Simulation summary

According to r2SCAN meta-GGA, monoclinic TaVMoO$_{8}$ (tantalum vanadium molybdenum oxide) (space group Cm) (uniaxial strain ε = +2% along [001]) has a mean electron effective mass of 1.30 m_e.

According to DFT (PBE), rhombohedral Dy$_{4}$Fe$_{3}$C$_{6}$ (dysprosium iron carbide) (space group R-3m) has a lattice constant a of 5.491 Å and a lattice constant c of 21.40 Å.

According to DFT (PBEsol), tetragonal intermetallic Fe$_{2}$CoNi (space group P4/mmm) has a density of 8.817 g/cm³, a mean distance to the nearest neighbour of 2.463 Å, a lattice constant a of 3.563 Å, a lattice constant c of 3.403 Å and a mean distance from the Ni site to its 12 nearest neighbours of 2.482 Å.

At the DFT (PBEsol) level, tetragonal intermetallic Co$_{15}$Al$_{4}$ (space group P4/mmm) (-3% (001) biaxial strain, out-of-plane dimension fixed) shows a mean distance to the nearest neighbour of 2.386 Å, a shortest distance from Al to its first shell of neighbours of 2.432 Å and a longest distance from Al to its first shell of neighbours of 2.469 Å.

According to DFT-LDA, Na4Br3Cl (space group Pm-3m) (at 1.5 GPa) has a calculated band gap of 4.22 eV.

According to DFT (PBE), tetragonal AlSr$_{2}$VO$_{6}$ (aluminum strontium vanadium oxide) (space group P4/mmm) has a density of states within about 0.2 eV of the Fermi level of 0.090 states/eV per atom.

According to RPBE, tetragonal MoGeSi (space group I4mm) (remark: doubtful) has a density of states within about 0.2 eV of the Fermi level of 0.147 states/eV per atom.

According to r2SCAN meta-GGA, a freestanding sheet of Mo$_{2}$S$_{3}$Se (remark: doubtful: it includes the strain energy of another functional's geometry) has a formation energy of -0.91 eV/atom.

At the PBE+D3 level, trigonal lutetium trifluoride (space group P-3m1) (uniaxial strain ε = -3.6% along [0001]) (remark: doubtful) shows a lowest optical phonon at the zone centre (negative if imaginary) of 48.81 cm⁻¹.

According to SCAN, hexagonal intermetallic LuY (space group P-6m2) has a calculated band gap of 0.00 eV.

At the optB88-vdW level, orthorhombic intermetallic Ni$_{3}$Au$_{3}$Sn$_{2}$ (space group Pmm2) shows a volume of 16.5 Å³/atom.

According to rSCAN, cubic strontium titanium oxide (under 10 GPa) (remark: doubtful) has a hole mass (harmonic mean over directions) of 1.115 m_e.